formula	symmetry	system	functional	remark	result
quartz (silica)	P3₂21	Cuᵢ–C_O complex, charge +1, spin 1, about C1 symmetry, nucleus: O with 2 Si at 1.60 to 1.62 Å, 2.84 Å from the atom with the most spin	DD-PBE0 on HSE06 geometries	the ground state is unsure	isotropic ¹⁷O HFCC -3.34 MHz; anisotropic part b of the ¹⁷O hyperfine interaction (A∥ = a_iso + 2b) -1.96 MHz; ¹⁷O quadrupolar coupling constant CQ -5.37 MHz; local spin population from Voronoi analysis 0.023 electrons
monoclinic HfO2	P21/c	C on O's site, charge +1, spin 1/2, on the O site with 3 Hf at a mean 2.08 Å, about C1 symmetry, nucleus: O with 4 Hf at 2.12 to 2.24 Å, 2.68 Å from the atom with the most spin	r2SCAN on HSE06 geometries	in a test radical the isotropic part was over 25% off the all-electron value	isotropic ¹⁷O HFCC -6.67 MHz; anisotropic part b of the ¹⁷O hyperfine interaction (A∥ = a_iso + 2b) -2.22 MHz
sapphire (alumina)	-	v_O–Si_Al complex, charge -2, spin 1/2, about C1 symmetry, nucleus: O with 4 Al at 1.84 to 2.16 Å, 3.29 Å from the atom with the most spin	r2SCAN on HSE06 geometries	in a test radical the isotropic part was over 25% off the all-electron value	isotropic ¹⁷O HFCC -28.7 MHz; anisotropic part b of the ¹⁷O hyperfine interaction (A∥ = a_iso + 2b) -2.64 MHz